When MgSe (zinc blende, F-43m) is measured, the band gap is 4.05 eV (300 K). HSE06 predicts that wurtzite MgSe has a theoretical direct band gap of 3.651 eV.
PET-OMat-S (machine-learned potential) predicts that CdZnSSe (P3m1) (-1.5% biaxial strain in the (0001) plane) (remark: without LO-TO splitting) has a top zone-centre optical mode of 262 cm-1.
r2SCAN predicts that hexagonal Ti3C2Si (P6_3/mmc) has a density of states within about 0.4 eV of the Fermi energy of 0.301 states/eV per atom.
PBEsol predicts that monoclinic ordered CoAgIn1.5Al1.5 (Pm) (remark: doubtful) has a density of states within about 0.2 eV of the Fermi energy of 0.332 states/eV per atom.